Compound  System  Functional  Remark  Activation barrier relative to the adsorbed state [eV]  Energy of the TS referenced to the separated reactants [eV]  Overall barrier height, max(Ej − Ei) for state j after state i [eV]
silanol-terminated alpha-cristobalite SiO2 (101) surface, 4.9 OH nm⁻², all single silanols  etch step (*NH)3SiF + HCl(g) → (*NH)2SiClF + *NH2 (HCl breaking the Si-N back bond; NH in place of three of the site's O neighbours), 1.63 nm² surface cell  rev-vdW-DF2//r2SCAN+rVV10  r2SCAN+rVV10 missed its lab check on barriers; a higher saddle may lie on the way; the saddle covers only a later part of the step  0.69  0.23  0.72